MgZn7Se8 (space group F-43m) was studied in r²SCAN, where its bulk modulus K equals 63 GPa.

Zn<sub>2</sub>TaN<sub>3</sub> (space group Cmc2<sub>1</sub>) was studied in r²SCAN+rVV10, where its theoretical minimum direct energy gap equals 2.69 eV.